Simulation summary

the CCHCCHO* + O* → CCHCCO* + OH* step on the (10-15) surface of Ru was studied in RPBE//rev-vdW-DF2 (remark: a much lower path may exist), where its activation barrier from the separately adsorbed reactants equals 2.09 eV.
Al-terminated CsCl-type NiAl(100) with one adsorbed Ti atom per cell (131 Å² surface cell) was studied in DFT-r2SCAN, where its mean Al-Ti bond length between added atoms and the substrate equals 2.64 Å.
Within DFT-HSE06, intermetallic Hf2Ga (I4/mcm) (r2SCAN lattice parameters and atomic positions) is found to have a mean Fermi velocity of 4.92 ×10⁵ m/s.
substitutional Ru on Si sites at the (110) twin boundary of MnP-type NiSi (solute concentration at the boundary of 1 atom/0.68 nm²) was studied in DFT-r2SCAN (remark: not checked against measurements), where its segregation energy from a substitutional site in bulk NiSi (negative if bound) (most stable site) equals -1.20 eV.
Within binary-encounter-Bethe (BEB) theory on Hartree-Fock orbitals with an ωB97M-V threshold, gaseous TiFCl3 (name: trichlorofluorotitanium) (remark: not checked against measurements; Hartree-Fock's electronic state may differ from DFT's) is found to have a total electron-impact ionization cross section at 12 eV of 0.00508 Å², a total electron-impact ionization cross section at 15 eV of 0.692 Å², a total electron-impact ionization cross section at 20 eV of 3.52 Å², a total electron-impact ionization cross section at 30 eV of 7.59 Å², a total electron-impact ionization cross section at 50 eV of 11.1 Å² and a total electron-impact ionization cross section at 70 eV of 12.0 Å².
Within harmonic transition-state theory on optB88-vdW//rev-vdW-DF2, the reaction MoCp(CO)2(NO)* → MoCp(CO)2* + NO* on Mo(110) (remark: the same calculation in rev-vdW-DF2 missed its lab check on barriers; an earlier saddle may be higher; it probably has a faster way to split) is found to have a log10 of the forward rate constant in s⁻¹ (200 °C) of 7.2, a log10 of the forward rate constant in s⁻¹ (300 °C) of 8.2, a log10 of the forward rate constant in s⁻¹ (400 °C) of 8.9, a log10 of the backward rate constant in s⁻¹ (300 °C, per site at unit coverages) of 3.9 and a log10 of the reaction probability per collision from the gas (300 °C) of 0.0.
Within PBEsol on HSE06 geometries, a vacancy of O next to a vacancy of Si in HfSiO4 (I41/amd) (charge -3, spin 1/2, about Cs symmetry, nucleus: Hf with 7 O at 1.98 to 2.37 Å, 3.64 Å from the atom with the most spin) (remark: hardly checked against measurements for such a metal; the orbital term is left out, and may be large; the isotropic part lacks core polarization) is found to have an isotropic ¹⁷⁷Hf hyperfine coupling a of 115 MHz and an axial ¹⁷⁷Hf hyperfine coupling b (A∥ = a + 2b) of 8.46 MHz.
A Ga atom (bonded to 4 O; 2.94 Å from the defect) at an O vacancy (charge 0; the missing O was bonded to 1 In, 2 Ga and 1 Zn; nearest metals Ga at 1.6 Å, In at 2.1 Å, Ga at 2.2 Å, Zn at 2.5 Å and Ga at 2.9 Å) in amorphous InGaZnO4 of low density (4.75 g/cm³) was studied in DFT-r2SCAN (remark: not checked against measurements; a learned potential made the glass; with the core hole its sign may differ), where its initial-state Ga 1s binding-energy shift (relative to its element's mean in the defect-free film) equals -0.43 eV and its initial-state Ga 1s binding-energy shift (relative to the same atom without the defect) equals -0.09 eV.
Within r²SCAN+rVV10//rev-vdW-DF2, OSiO* → SiO* + O* on the Si-terminated NbSi2(10-12) surface (remark: not checked against measurements; the surface itself rearranges) is found to have a reaction energy (each species adsorbed separately) of 0.02 eV.
Within DFT-r2SCAN, an In atom (bonded to 5 O; 3.48 Å from the defect) at an O vacancy (charge +2; the missing O was bonded to 2 In, 1 Ga and 1 Zn; nearest metals Zn at 2.1 Å, In at 2.4 Å, Ga at 2.5 Å, In at 2.7 Å and Zn at 3.3 Å) in a-InGaZnO (In:Ga:Zn = 3:1:1) (remark: not checked against measurements; a learned potential made the glass; includes a lasting rearrangement of the glass; without the cell's charged background, about 0.2 eV higher per unit of positive charge; with the core hole its sign may differ) is found to have an initial-state In 1s binding-energy shift (relative to its element's mean in the defect-free film) of 0.15 eV and an initial-state In 1s binding-energy shift (relative to the same atom without the defect) of 0.04 eV.
aqueous [Ca(C3H2O4)(H2O)7] (square antiprismatic, singlet, ligand bound by 1 carboxyl O; ligand, in any protonation state: malonate) was studied in B3LYP-D4/C-PCM with 12 explicit outer waters, where its mean bond length from Ca to the ligand's carboxyl O equals 2.404 Å, its mean bond length from Ca to water equals 2.522 Å, its number of hydrogen bonds donated to the outer waters equals 9 and its number of hydrogen bonds accepted from the outer waters equals 9.
Within r²SCAN ΔSCF on r²SCAN+rVV10 geometries, an N atom (bonded to 3 C, and to Hf of the surface) of intact adsorbed NEt3 on hydroxylated (-111) surface of monoclinic HfO2 with 2.3 terminal and 2.3 bridging OH groups per nm² (surface concentration Γ = 0.76 nm⁻²) (remark: not checked against measurements) is found to have a core-level N 1s binding-energy shift (relative to N bonded to 3 C in gaseous NEt3) of 0.39 eV, an initial-state part of the N 1s shift (relative to N bonded to 3 C in gaseous NEt3) of 1.82 eV and a final-state (screening) part of the N 1s shift (relative to N bonded to 3 C in gaseous NEt3) of -1.43 eV.
gaseous FeO(OH) (name: hydroxooxoiron) was studied in r²SCAN-D4//ωB97X-D3(BJ) (remark: not checked against measurements; the double hybrid and the other functionals disagree; a ground state's spin is unsure), where its adiabatic ionization energy equals 9.18 eV.
Within r²SCAN with a full core hole, an O atom (neighbours Ga at 1.83 Å (which has 4 O), Zn at 1.92 Å (4 O), Zn at 1.92 Å (4 O); 3.5 Å from the defect) at an O vacancy (charge 0; the missing O was bonded to 2 In and 1 Ga; nearest metals Ga at 1.6 Å, In at 1.7 Å, In at 2.2 Å, Zn at 2.7 Å and Ga at 2.7 Å) in amorphous In-Ga-Zn oxide (In:Ga:Zn = 1:3:2) (1 eV broadening, energy scale calibrated to ZnO's measured peak) (remark: such values missed their lab check; a learned potential made the glass) is found to have an onset of the O K-edge absorption (where the cross-section reaches 0.25 Mb) of 532.34 eV, a centroid of the O K-edge absorption (over 528 to 548 eV) of 538.76 eV, a peak energy of the O K-edge absorption (1st of 4 peaks) of 534.9 eV, a peak energy of the O K-edge absorption (2nd of 4 peaks) of 536.5 eV, a peak energy of the O K-edge absorption (3rd of 4 peaks) of 542.0 eV and a peak energy of the O K-edge absorption (4th of 4 peaks) of 545.1 eV.
Li2AuSn (F-43m) (r2SCAN structure) was studied in LAK + Boltzmann transport with a constant mean free path (remark: the same calculation in r2SCAN missed its lab check), where its apparent carrier density from the size of the mean Hall coefficient at 295 K equals 2.69 ×10²² cm⁻³ and its Hall mobility at 295 K per nm of mean free path equals 1.94 cm²/(V s).
the aqueous cleavage of the Si-N bond of Si(NH2)2F-NHSiH3 (a cluster model of silicon nitride) by HF2⁻ (no further explicit waters, etchant at 1 mol/L, associative path) was studied in r²SCAN-D4/SMD//B3LYP-D4 (remark: this method missed its lab check; the change with temperature is unreliable; probably overstates the barrier, as another protonated group would leave first; with so few waters the separated reactants lie too high, so the etchant seems too reactive; ωB97M-V's Si-N barriers are far below those from measured etch rates), where its log10 of the Eyring rate per bond in s⁻¹ (80 °C, 1 mol/L of etchant) equals 4.7.
an isolated neutral Al–Ga atom pair (most stable electronic state found) was studied in scalar-relativistic r²SCAN, where its highest occupied orbital energy (0.5 Å apart) equals -6.51 eV, its highest occupied orbital energy (0.6 Å apart) equals -6.69 eV, its highest occupied orbital energy (0.7 Å apart) equals -6.61 eV, its highest occupied orbital energy (0.8 Å apart) equals -5.99 eV, its highest occupied orbital energy (0.9 Å apart) equals -5.59 eV and its highest occupied orbital energy (1 Å apart) equals -5.31 eV.
the gas-phase electron-impact dissociative ionization e + TiCl3(O2CH) → TiCl3⁺ + O2CH + 2e was studied in B2GP-PLYP-D3(BJ)//ωB97X-D3(BJ) (remark: not checked against measurements), where its thermochemical threshold energy at 0 K equals 13.06 eV.
Within r²SCAN-D4//ωB97X-D3(BJ), the gas-phase dissociation Ni(iPr-amd) → Ni + iPr-amd (iPr-amd: N,N'-diisopropylacetamidinato) (remark: not checked against measurements; an electronic state is unsure) is found to have a bond dissociation energy at 0 K of 3.20 eV.
intermetallic Mg2Cu (Fddd) (top surface (101), transport within that plane at right angles to [010], monocrystalline, completely diffuse boundary scattering, a shortest and c longest lattice parameter) was studied in r²SCAN + a Boltzmann size-effect model (remark: not checked against measurements; its bulk resistivity comes from a calculation that missed its lab check), where its thin-film resistivity at 295 K (5 nm thick) equals 22.5 μΩ cm, its thin-film resistivity at 295 K (10 nm thick) equals 15.5 μΩ cm and its thin-film resistivity at 295 K (20 nm thick) equals 11.5 μΩ cm.
The reaction Mn(NH3)2* + 2 Cl* → Mn vacancy + MnCl2(NH3)2(g) at a top Mn atom (originally bonded to 5 Cl) on MnCl2(10-14) facet (in-plane supercell area: 1.58 nm2) was studied in RPBE//r²SCAN+rVV10 (remark: not checked against measurements), where its desorption energy of the etch product equals 0.61 eV.
interstitial hydrogen close to the interface between Al2O3 and GaN(0001) (3.5 Å into GaN from interface 2, N face (000-1) of GaN against Al2O3, bonded to 1 N at charge +1 and to 3 Ga at charge -1) was studied in DFT-HSE06 (remark: one site in one model; the H stays a proton, with its electrons on the stack's own atoms), where its net spin moment (charge state 0) equals 1 μB, its length of the H atom's shortest bond, to N (charge state 0) equals 1.042 Å, its intrinsic atomic orbital (IAO) charge of the H atom (charge state 0) equals 0.21 e and its largest Hirshfeld spin of one atom, on Ga (charge state 0) equals 0.31 μB.
Within RPBE//rev-vdW-DF2, Ir(cyclo[CCH2CH2CHCHCH2CH2CH])Cp adsorbed on Ir(211) (remark: the same calculation in rev-vdW-DF2 missed its lab check) is found to have a formation energy (against Ir(s), CH4(g) and H2(g)) of 14.50 eV.
C4H4O4²⁻ binding to [Ga(H2O)6]³⁺ in water to give [Ga(C4H4O4)(H2O)5]⁺ with release of H2O (ligand, in any protonation state: succinate) was studied in r²SCAN-D4/SMD//B3LYP-D4 with 12 explicit outer waters (remark: the same calculation in ωB97M-V/SMD missed its lab check; the method's mean absolute error on like measurements is 1.9 log units), where its log10 of the binding constant at 25 °C equals 7.9.
The reaction O-H* + AsH3 → O-AsH2* + H2 on amorphous SiO2 with a methylated surface, used as a model of SiOCH, having 2.8 Si-CH3 and 1.4 OH per square nanometer (1.45 nm² periodic slab model) was studied in HSE06-D3(BJ)//r²SCAN+rVV10 (remark: r2SCAN+rVV10 missed its lab check on barriers; one patch of a glass that a learned potential made; the slab may have a lower form), where its activation barrier (from the adsorbed state) equals 2.83 eV and its transition-state energy (relative to the separated reactants) equals 2.33 eV.
Within optB88-vdW//rev-vdW-DF2, the CH3CHC(O)CHCHCHC* + O* → CH2CHC(O)CHCHCHC* + OH* step on the (111) surface of Rh (remark: the same calculation in rev-vdW-DF2 missed its lab check; the barrier may be too low, as DFT didn't follow the whole path) is found to have an activation barrier from the separately adsorbed reactants of 1.25 eV.
Zn substituting for Al at the Σ3 (112)[1-10] symmetric tilt grain boundary in CsCl-type RuAl (solute concentration per unit boundary area: 1.15 nm⁻²) was studied in DFT-PBEsol (remark: not checked against measurements), where its segregation energy from the same sort of site in bulk RuAl (negative if bound) (most stable site) equals -0.28 eV.
Within r²SCAN-D4//ωB97X-D3(BJ), the gas-phase dissociative ionization e⁻ + RuMe(CO) → RuMe + CO⁺ + 2 e⁻ (remark: not checked against measurements) is found to have a thermochemical threshold energy at 0 K of 16.29 eV.
Within rev-vdW-DF2//r²SCAN+rVV10, the etch step (*Si)3SiH + Br2(g) → (*Si)3SiBr + HBr(g) (Br2 replacing H) on Si(111), with one H on each top Si atom (1.15 nm² cell) (remark: r2SCAN+rVV10 missed its lab check on barriers; a lower path may exist; other bonds change too; the products lie above the transition state; the saddle covers only part of the step) is found to have an activation barrier (from the adsorbed state) of 0.62 eV and a transition-state energy (relative to the separated reactants) of 0.28 eV.
B_i in Ge (q = +1) was studied in DFT-HSE06 (remark: from a small supercell, whose images affect the defect strongly), where its on-site force constant of B (softest direction) equals 5.2 eV/Å², its on-site force constant of B (intermediate direction) equals 5.2 eV/Å² and its on-site force constant of B (stiffest direction) equals 14.7 eV/Å².
Within rev-vdW-DF2, Cu(111) with adsorbed Fe(CO)5 and no other surface species or termination layer (non-dissociative adsorption, θ = 1.14 nm⁻²) (remark: the same calculation in r2SCAN+rVV10 missed its lab check; at best metastable, as a reacted form is lower in r2SCAN+rVV10) is found to have an adsorption energy (negative if bound) of -0.36 eV.
A Ga atom (neighbours O at 1.83, 1.87 and 1.92 Å; H at 1.60 Å; nearest metal In at 2.97 Å; 1.6 Å from the defect) at an O vacancy holding one H (charge +1; as H on metal; the missing O was bonded to 1 In, 1 Ga and 1 Zn; nearest metals Ga at 1.8 Å, In at 2.3 Å, Zn at 2.6 Å, Ga at 3.3 Å and Zn at 3.5 Å) in amorphous In-Ga-Zn oxide (In:Ga:Zn = 2:1:1) was studied in LAK ΔSCF on r²SCAN geometries (remark: not checked against measurements; a learned potential made the glass; without the cell's charged background, about 0.2 eV higher per unit of positive charge), where its core-level Ga 2p binding-energy shift (relative to its element's mean in the defect-free film) equals 0.37 eV.